Calculated properties

Pd ad-cluster of 4 atoms on Rh(111), before reaction with the surface by r2SCAN+rVV10 (remark: this method missed its lab check; a larger cell may hold a lower, longer shape; the slab's magnetism may be an artefact) -> E(heaped or upright) − E(flat-lying) 1.40 eV
In_3 on unpassivated Si(100) p(2×2) (buckled-dimer reconstruction), before reaction with the surface by r2SCAN+rVV10 (remark: this method missed its lab check) -> E(heaped or upright) − E(flat-lying) 1.62 eV
Pt_2 cluster on 1L-MoSe2, before reaction with the surface by rev-vdW-DF2 (remark: the same calculation in r2SCAN+rVV10 missed its lab check; the flat form isn't level) -> E(heaped or upright) − E(flat-lying) 0.35 eV
5-atom W cluster on the bare NiAl(110) surface, before reaction with the surface by RPBE (remark: the same calculation in r2SCAN+rVV10 missed its lab check; rests on an intact structure that is metastable against reacting with the surface) -> E(heaped or upright) − E(flat-lying) -0.56 eV